A (112̄0) surface slab of AlBaHSn (about 11 Å thick (on the ordered crystal's own axes), with I for the outermost H) was studied in DFT (PBEsol), where its electron affinity equals 3.86 eV.
A nanosheet of Si₂Te was studied in hybrid DFT (HSE06), where its electron affinity equals 4.13 eV.